the gas-phase reaction CH2CHC(O)CHCHCCH → CH2CHCO + CHCHCCH; rev-vdW-DF2//PBE0-D3(BJ) (remark: not checked against measurements); enthalpy of reaction at 298 K 385.9 kJ mol⁻¹